DFT results

* HfWTe8 in P422, (100) surface, 13.2 Å film: DFT (PBE) surface formation energy 0.15 J m⁻²
* niobium diarsenide(100) slab in C2/m, #12, 4.1-Å-thick slab: AM05 work function φ 4.93 eV
* NbFeCoSi in F-43m, (110) surface, 4.1 Å film: DFT (LDA) average DOS within approximately ±0.2 eV of the Fermi level 0.915 states/eV per atom, maximum site-projected spin moment 0.000 μ_B
* Al3PAs2 in I-4m2, #119: hybrid DFT (HSE06) computed bandgap energy 2.14 eV
* Mo4S2AsTe5 in P3m1, #156, dopants far apart: DFT (LDA) net μ_spin per cell 0.000 μ_B, maximum site-projected spin moment 0.000 μ_B
* TiIrSi2 in Pmc21, neutral Ir vacancy, 32-atom cell: DFT (LDA) average DOS within approximately ±0.4 eV of the Fermi level 0.564 states/eV per atom
* PtNiGeSi(010) slab in Pmc21, #26, 5.9-Å-thick slab: MACE-MPA-0 (machine-learned potential) surface formation energy 1.45 J m⁻²
* GeSSe in P21/m, #11, freestanding sheet, 1L: vdW-DF-cx conduction band minimum below the vacuum level 5.67 eV
* hafnium oxide, (001) thin film, thickness ≈ 8 Å, Si substituted for the outermost Hf: DFT (PBE) computed minimum vertical band gap 3.470 eV
* fcc gold: DFT (PBE) average DOS within approximately ±0.2 eV of the Fermi level 0.283 states/eV per atom, average band velocity magnitude at E_F 13.46 10⁵ m/s
* ZrAl3-type Pd3Tl in I4/mmm: DFT (PBEsol) a 4.101 angstrom, unit-cell edge length c 15.33 angstrom [expt.: a = 4.117, c = 15.274 Å (D023)]
* cubic diamond (carbon), (110) slab, d_slab = 8.8 Å, hydrogen termination: HSE06@PBE ionization energy 3.66 eV